First-principles data

Fe₅Co₄Ge(112̄0) in R3̄m, no. 166 by r²SCAN -> surface energy σ 2.44 J/m^2
TiNiGe in Pnma, (210) surface, no spin by r²SCAN -> surface energy σ 1.88 J/m^2
SrCaGe₂O₆(210) in Pmn2₁, no. 31 by r²SCAN -> surface energy σ 0.99 J/m^2
Ti₂BC(111) in Cmcm, no. 63 by r²SCAN -> surface energy σ 2.22 J/m^2
TaPtCu in Pnma, (001) surface by r²SCAN -> surface energy σ 2.35 J/m^2
SrSeS₂(100) in P4̄2₁m, no. 113 by r2SCAN+rVV10 -> surface energy σ 0.54 J/m^2
TiCu₂Au(201) in Pmmn, no. 59 by r²SCAN -> surface energy σ 1.59 J/m^2
HfZn₃(331) in Fm3̄m, no. 225 by r²SCAN -> surface energy σ 1.15 J/m^2
FeCoP in P-62m, (21-31) surface by r²SCAN -> surface energy σ 1.85 J/m^2
Heusler Rh₂MnGe(221) by r²SCAN -> surface energy σ 1.75 J/m^2
LiMnP(120) in Pbam, no. 55 by r²SCAN -> surface energy σ 0.61 J/m^2
SmMoMnGe₂(102) in P4/nmm, no. 129 by r²SCAN -> surface energy σ 1.35 J/m^2
Ti₂Mn₃Al(213̄0) in P6₃/mmc, no. 194, no spin by GGA-PBEsol -> surface energy σ 2.98 J/m^2
MgIBr in P3m1, (11-20) surface by r2SCAN+rVV10 -> surface energy σ 0.30 J/m^2
ScIr5SnB3 in Pmc21, (010) surface by r²SCAN -> surface energy σ 1.12 J/m^2
SrFe₂ScAsO₃(110) in I4mm, no. 107 by r²SCAN -> surface energy σ 0.98 J/m^2
Ti₂TcO₆(010) in Pnnm, no. 58 by r²SCAN -> surface energy σ 1.01 J/m^2
L10 FePd(100) by r²SCAN -> surface energy σ 1.94 J/m^2
NaAgSn₂F₁₀·2H₂O(001) in P1, no. 1 by r²SCAN -> surface energy σ 0.11 J/m^2
In10SnS14 in Pm, (101) surface by r2SCAN+rVV10 -> surface energy σ 0.50 J/m^2
full-Heusler Ba₂AuSb(321) by r2SCAN+rVV10 -> surface energy σ 0.66 J/m^2
Ti4MnGaAl2 in Pmmm, (010) surface by r²SCAN -> surface energy σ 1.96 J/m^2
HfTi₂Cr₃Ge₃(131) in Amm2, no. 38 by GGA-PBEsol -> surface energy σ 2.13 J/m^2
Li₃AsO₄(230) in Pmn2₁, no. 31 by r²SCAN -> surface energy σ 0.57 J/m^2